First-principles data

| crystal | case | functional | remark | result |
|---|---|---|---|---|
| AlCl3I adsorbed on η2-CuAl(001) terminated by Al and Cu (axes b < c < a) | - | r2SCAN+rVV10//rev-vdW-DF2 | the same calculation in rev-vdW-DF2 missed its lab check; some starts fell apart, so it may be short-lived | formation energy relative to Al(s), HCl(g), HI(g) and H2(g) -7.07 eV |
| Al(acac)Cl adsorbed on Al/Cu-terminated θ-CuAl2(101) | acac: acetylacetonate | rev-vdW-DF2 | this method missed its lab check | formation energy relative to Al(s), CH4(g), H2O(g), HCl(g) and H2(g) 1.09 eV |
| CH3C(O)CHC(CH2)O adsorbed on Al-terminated Ni2Al3(10-11) | - | rev-vdW-DF2 | this method missed its lab check | formation energy relative to CH4(g), H2O(g) and H2(g) 1.86 eV |
| atomic H adsorbed on Mo(321) precovered with 3.0 (CH3)3CN per nm² | 1.67 nm² cell | RPBE//rev-vdW-DF2 | the same calculation in rev-vdW-DF2 missed its lab check on clean surfaces; the layer has a lower arrangement that the search missed; the search may have missed a lower arrangement of the layer | energy of formation from H2(g) -0.72 eV |
| In on Hf's site near the interface of amorphous HfO2 on amorphous InGaZnO4 | 1.5 Å into the amorphous HfO2 from interface 1, at a site bonded to 6 O, Fermi level at the VBM of amorphous InGaZnO4, against tetragonal In and hcp Hf | HSE06 hybrid DFT | one site in one model; includes a wider rearrangement of the stack; not converged with the cell's size; a hybrid's energy for a metal is a doubtful reference; not checked against measurements | formation energy, charge state +1 5.61 eV |
| an O vacancy near the interface of amorphous La2O3 on amorphous HfO2 | 0.4 Å into the amorphous HfO2 from interface 2, at a site bonded to 3 Hf + 1 La, Fermi level at the VBM of amorphous La2O3, against O2 molecules | HISS | one site in one model; not converged with the cell's size; not checked against measurements | formation energy, charge state +1 2.71 eV; formation energy, charge state -2 16.49 eV |
| atomic C adsorbed on Al/Co-terminated CoAl(110) precovered with 6.6 Al(CH3) per nm² | 0.91 nm² of surface per periodic cell | r2SCAN+rVV10//rev-vdW-DF2 | the same calculation in rev-vdW-DF2 missed its lab check on clean surfaces; the slab's lower magnetic state isn't used | energy of formation from CH4(g) and H2(g) 2.04 eV; ΔE_ads relative to the clean surface (positive = weaker adsorption) 0.54 eV |
| Zr(CH3O)(MeCp) adsorbed on Al-terminated D023-ZrAl3(110) | - | r2SCAN+rVV10//rev-vdW-DF2 | the same calculation in rev-vdW-DF2 missed its lab check | formation energy relative to Zr(s), CH4(g), H2O(g) and H2(g) 3.91 eV |
| N replacing O near the interface of an amorphous SiO2 layer on amorphous InGaZnO4 | 1.3 Å into the amorphous InGaZnO4 from interface 1, at a site bonded to 1 Ga + 2 In, Fermi level at the VBM of amorphous InGaZnO4, against N2 molecules and O2 molecules | HISS | one site in one model; not checked against measurements | formation energy, charge state 0 4.66 eV; formation energy, charge state -1 7.50 eV |
| adsorbed cyclo-CCH2CH2CHCHCH2CH2CH on the (100) surface of rhodium | - | rev-vdW-DF2 | this method missed its lab check | energy of formation from CH4(g) and H2(g) 5.98 eV |
| S-on-O substitution near the interface between an amorphous HfO2 overlayer and a MoS2 monolayer | 1.4 Å into the amorphous HfO2 from interface 2, at a site bonded to 4 Hf, Fermi level at the VBM of monolayer MoS2, against orthorhombic S8 and O2 molecules | HISS | one site in one model; includes a wider rearrangement of the stack; not checked against measurements | formation energy, charge state +1 3.11 eV; formation energy, charge state 0 4.26 eV |
| Ga_Al substitutional defect near the Al2O3/GaN(0001) interface | 4.9 Å into the amorphous Al2O3 from interface 2, the N face, (000-1), of GaN against Al2O3, at a site bonded to 5 O, Fermi level at the VBM of GaN, against α-Ga and fcc Al | HISS | one site in one model; includes a wider rearrangement of the stack; not converged with the cell's size; a hybrid's energy for a metal is a doubtful reference; not checked against measurements | formation energy, charge state -2 12.80 eV |